First-principles data

Cd substituting for In in LaScIn (P4/nmm) (1 in 8) was studied in LDA (remark: doubtful: it includes the strain energy of another functional's geometry), where its substitution energy equals 0.67 eV.

Sc substituting for Hg in cinnabar HgTe (1 in 12) was studied in r²SCAN (remark: doubtful), where its substitution energy equals -2.03 eV.

Within r²SCAN, As<sub>S</sub> (site 2 of 3) in AlPS<sub>3</sub>Se (P1) (1/18 substitution) is found to have a substitution energy of 1.95 eV.

Within PBEsol, Ir<sub>Rh</sub> in La<sub>7</sub>Rh<sub>3</sub> (P6<sub>3</sub>mc) (1/12 substitution) is found to have a substitution energy of -0.12 eV.

Within AM05, Hf substituting for Y in MgY2Sn9 (P4/mmm) (1 in 4) (remark: doubtful: it includes the strain energy of another functional's geometry) is found to have a substitution energy of 1.79 eV.

Zr<sub>Hf</sub> in Hf<sub>2</sub>Zn (I4/mmm) (1/18 substitution) was studied in r2SCAN+SOC (remark: doubtful: it includes the strain energy of another functional's geometry), where its substitution energy equals 0.00 eV.

Ga<sub>In</sub> in CaZnIn (Pnma) (1/8 substitution) was studied in PBEsol, where its substitution energy equals -0.05 eV.

Cd<sub>Ag</sub> in W<sub>4</sub>Ag (I4/m) (1/5 substitution) was studied in PET-OMat-S (machine-learned potential), where its substitution energy equals -0.12 eV.

P substituting for Te (next to 2 V and 1 Zr) in a sheet of Zr2VS4Te2 (1 in 6) was studied in HSE06 (remark: doubtful: it includes the strain energy of another functional's geometry), where its substitution energy equals 1.64 eV.

Se<sub>Cl</sub> in H<sub>4</sub>MnO<sub>2</sub>Cl<sub>2</sub> (C2/m) (1/8 substitution) was studied in PBEsol (remark: not the ground state), where its substitution energy equals 1.97 eV.

Within PET-OMat-S (machine-learned potential), Cd<sub>Al</sub> in β1-Cu<sub>3</sub>Al (Fm-3m) (1/8 substitution) is found to have a substitution energy of 1.15 eV.

Ti<sub>Si</sub> (site 3 of 3) in open-framework elemental silicon (Si24) (1/36 substitution) was studied in r²SCAN, where its substitution energy equals 2.07 eV.